First-principles data

| crystal | space group | case | theory | result |
|---|---|---|---|---|
| L12 Pt3Ni | Pm-3m | - | GGA-PBE | elastic stiffness coefficient c44 115.5 GPa; largest single-site spin moment (m_max) 0.753 μB; ν (Hill average) 0.345; v_L (polycrystal) 4.473 km/s; polycrystalline transverse sound velocity 2.174 km/s; elastic Debye temperature θ_D 297.7 K |
| ordered MoS₁.₅Se₀.₅ | - | free-standing 2D crystal, biaxially strained in plane by -1% | HSE06@PBE | calculated direct band gap 2.288 eV |